Simulation summary

Within TPSS, YCoNi3B (C222) (remark: doubtful: it includes the strain energy of another functional's geometry) is found to have an energy of mixing from YNi4B and YCo4B in the P6/mmm structure of 5.029 meV/atom.